Calculated properties

Within OrbMol (a learned potential, on PBE0 structures), the oxidative addition of the H₃Si–NH₂ bond to SiH(OH) is found to have a binding energy Eb of the complex of 56.24 kJ mol⁻¹, an insertion barrier height of -4.54 kJ mol⁻¹ and a ΔE of reaction of -180.98 kJ mol⁻¹. the antimony impurity occupying silicon site 1 in plane 4, surrounded by 4 Si, at an amorphous Ni₀.₅₀Si₀.₅₀ contact on silicon (sample 3) was studied in r2SCAN (VASP, relaxed), where its ΔE_seg (bulk reference) equals -0.542 eV, its ΔSBH for electrons equals -1.11 eV and its ΔV (doped − undoped) equals 7.95 Å³. Within PET-MAD (a learned potential), a Σ9(114) grain boundary in Cu with substitutional S at the loose site is found to have a segregation energy normalized by the number of defects of 0.221 eV, a boundary energy γ of 0.816 J/m2 and a GB excess volume of 0.752 Å. the S-doped Mo Σ27(552) grain boundary (open and compact substitutional sites both occupied) was studied in r2SCAN (our DFT code, on a learned potential's structure), where its specific resistance equals 1.206 fΩ m². Within PET-MAD (a learned potential), Si hopping along O-Si⁴⁺-O at a Si(111)/SiO2 interface, model A (around 4: Si-O-Si 124° and 127°) at +5.0% strain is found to have a form. energy w.r.t. the atom in c-Si of 3.30 eV and a migration barrier of 1.24 eV. the antimony impurity occupying silicon site 1 in plane 1, surrounded by 4 Si, at an amorphous Ti₀.₃₃Si₀.₆₇ contact on silicon (sample 2) was studied in PET-MAD (a learned potential, unrelaxed), where its ΔE_seg (bulk reference) equals -0.414 eV. B for Si in plane 4 (site 2, with 2 Ge and 2 Si as neighbours) at a contact of amorphous Ti0.50(Si,Ge)0.50 on Si0.5Ge0.5, sample 13 was studied in a tunnelling model on r2SCAN (VASP, relaxed), where its decimal logarithm of the specific contact resistivity in ohm cm² equals -9.33. tin incorporated in the film on the silicon site surrounded by 7 titanium and 2 silicon atoms (site 7) in sample 1 of silicon contacted with amorphous Ti₀.₆₂Si₀.₃₈ was studied in PET-MAD (a learned potential, unrelaxed), where its ΔE_seg (bulk reference) equals 0.796 eV. Within PET-MAD (a learned potential), the Ru (112̄2) GB containing a vacancy at its loose site is found to have a segregation energy normalized by the number of defects of 0.204 eV, a boundary energy γ of 2.20 J/m2 and a GB excess volume of 0.564 Å. Within HSE06 (VASP, on a learned potential's structure), Ca hopping along O-Si⁴⁺-O in amorphous SiO2, model A (around 111: Si-O-Si 150° and 136°) with charge +2 is found to have an energy of formation relative to the atom in the silicon crystal and an identically charged host of -14.2 eV and an E_final − E_initial for the jump of 0.0607 eV. Within PET-MAD (a learned potential), the second atomic configuration of a Σ = 13 (320) boundary in molybdenum is found to have a boundary energy γ of 1.95 J/m2 and a GB excess volume of 0.184 Å. Sn for Si in plane 1 (site 1, with 1 Ti, 2 Ge and 2 Si as neighbours) at a contact of amorphous Ti0.50(Si,Ge)0.50 on Si0.5Ge0.5, sample 9 was studied in r2SCAN, where its ΔV (doped − undoped) equals 7.80 Å³, its energy remaining after the dopant is removed equals 0.00052 eV and its absolute residual volume change after dopant removal equals 0.28 Å³. the Si³⁺–C–O jump of B (C on one Si³⁺ site, entry 6, 2.32 Å Si–Si bond, 155° Si–O–Si angle) in -1.0%-strained a-SiO₂ with one VO was studied in PET-MAD (a learned potential), where its E_final − E_initial for the jump equals -0.00897 eV and its migration barrier equals 1.34 eV. a Σ13(134) grain boundary in copper with the host atom at the expanded site replaced by oxygen and that at the compressed site removed was studied in r2SCAN, where its segregation energy normalized by the number of defects equals -0.828 eV, its boundary energy γ equals 0.723 J/m2, its GB excess volume equals 0.737 Å and its specific resistance equals 0.7587 fΩ m². Within PET-MAD (a learned potential), a Ru (101̄5) GB with O segregated to interstice 2, C to the expanded substitutional site and S to the compressed substitutional site is found to have a segregation energy normalized by the number of defects of -0.803 eV, a boundary energy γ of 0.512 J/m2 and a GB excess volume of 0.967 Å. O2 on a monolayer of Pt on Au(111), with oxygen at 1/4 ML was studied in PET-MAD (a learned potential), where its activation energy for O₂ dissociation equals 0.00 eV and its O₂ dissociative chemisorption energy equals -3.54 eV.